Computed values

| Formula | Symmetry | Case | Theory | Remark | Result |
|---|---|---|---|---|---|
| cleavage of adsorbed SiH3Cl to adsorbed SiH2Cl plus adsorbed H on Ru/Si-terminated CsCl-type RuSi(110) precovered to 3.1 PF3 per nm² | - | supercell area of 0.97 nm² | rev-vdW-DF2 | this method missed its lab check on clean surfaces' barriers | reverse activation barrier from the separately adsorbed products 0.42 eV; energy of the transition state relative to the gas-phase reactant -1.08 eV; energy of the transition state less that on the clean surface, both relative to the gas 0.27 eV |
| amorphous Si2N2O with 1.7 NH2, 3.4 OH and 3.4 NH per nm² | - | Br atom (bonded to Hf; one of 4 alike) of intact adsorbed HfBr4, coverage 0.85 per nm² | HSE06 ΔSCF on r²SCAN+rVV10 geometries | its lab check passed, but had no case like this; one small patch, and a learned potential made the glass; the surface is metastable, as it has a lower form | core-level Br 3d5/2 binding energy (from the vacuum level of the adsorbate-free surface, calibrated to one measured line) 73.90 eV |
| unpassivated clean AlSb(110) surface | - | reaction Zn(C2H5)2(g) → ZnC2H5* + C2H5* (dissociative adsorption; ZnC2H5 goes to the Sb atom and C2H5 to the Al atom) at two bonded surface atoms (bare Al and bare Sb), 1.61 nm² supercell | HSE06-D3(BJ)//r²SCAN+rVV10 | not checked against measurements | adsorption energy before reaction (negative if bound) -1.47 eV; reaction energy (from the separated reactants to the product) -1.91 eV |
| 4H-SiC | P63mc | Ga on Si's site next to Ti on Si's site, 4H polytype, charge 0, spin 1/2, on the hexagonal site of Si and the quasi-cubic site of Si, about Cs symmetry, nucleus: Si with 4 C at 1.85 to 1.90 Å, 1.85 Å from the atom with the most spin, mean of 2 alike | DD-PBE0 on HSE06 geometries | probably depends on the cell's size | net spin on the atom (in its Voronoi cell) 0.001 electrons |
| monoclinic hafnium oxide | P21/c, No. 14 | H(i)–Y(Hf), M_tot = 1 μ_B at q = -1, M_tot = 0 μ_B at q = -2, metastable state at q = -2 | r²SCAN | one charge is never the lowest (negative U); the pair isn't bound at some charges; one charge would lose its carrier to a band; this method missed its lab check | transition level above valence band (-1/-2) 4.88 eV; transition level below conduction band (-1/-2) -0.30 eV |
| bare (111) face of Cu2O | - | C atom (in C13H17HfO; bonded to 3 H and O) of reacted Hf(MeCp)2Me(OMe) (split into C13H17HfO (on O) and CH3 (on Cu)), adsorbate coverage of 0.81 per nm² | r²SCAN+rVV10 | another termination may be more stable; the surface is metastable, as it has a lower form; includes a rearrangement of the slab; other products may be lower | bond length C-H 1.10 Å; bond length C-O 1.40 Å; height above the adsorbate-free surface's top heavy atom 2.3 Å |
| hydroxylated hexagonal La2O3(0001), with 10.0 OH per nm² | - | N atom (in C4H12N2Ti; bonded to 2 C and Ti; accepting an H bond from O; one of 2 alike) of the adsorbed product of the step O-H* + O-Ti(NMe2)3* → (O)2Ti(NMe2)2* + HNMe2 (earlier: Ti(NMe2)4 binds at O-H and loses NMe2 as HNMe2), coverage 0.83 per nm² | r²SCAN ΔSCF on r²SCAN+rVV10 geometries | its lab check passed, but had no case like this; one of several forms of this termination; the surface is metastable, as it has a lower form; the product may have lower forms; a little less sure, as it converged slowly | core-level N 1s binding energy (from the vacuum level of the adsorbate-free surface, calibrated to one measured line) 401.57 eV |
| zincblende gallium arsenide | F-43m, No. 216 | point defect C(i), defect conc. 1E20/cm³, zero charge, 2 unpaired e⁻, temp. 300 K, relaxation-time approx. | PBEsol (partly with r²SCAN force constants) + T-matrix and Boltzmann transport | the same calculation in r2SCAN missed its lab check; leaves out scattering by the defect's spin or reorientation; from a small supercell, whose images affect the defect strongly | phonon frequency (below which 50% of the heat is carried) 1.2 THz; phonon mean free path (below which 50% of the heat is carried) 170 nm |